Q: What does DFT-PBEsol give for the (10-10) surface of hexagonal Na₃P (thickness t = 17.1 Å)?
A: The surface energy γ is 0.82 J m⁻².

Task: estimate the DFT-PBEsol result for the (10-10) surface of La₂PtAs₂ (P6₃/mmc) (thickness t = 11.3 Å).
Answer: surface energy γ 1.35 J m⁻²